rhombohedral InGaSe3 in #160, isolated sheet, 2-layer stack | r²SCAN+rVV10 (remark: doubtful) | workfunction 6.5 eV